Simulation summary

| crystal | symmetry | method | remark | energy relative to the composition-weighted average of In4AsSb3 and Al4AsSb3 in their P-43m forms [meV/atom] |
|---|---|---|---|---|
| Al3InAsSb3 | R3m, No. 160 | HSE03 | doubtful: it includes the strain energy of another functional's geometry | 6.466 |